According to r2SCAN+rVV10, 2H-molybdenum diselenide has a mass density of 6.81 g/cm³, a formation energy with respect to competing phases of -241 meV atom⁻¹ and an E_coh per atom of 4.56 eV atom⁻¹. As measured, MoSe2 (P63/mmc) has a density of 6.9 g/cm³ (hexagonal, 298 K) and a cohesive energy of 4.55 eV per atom (heats of formation).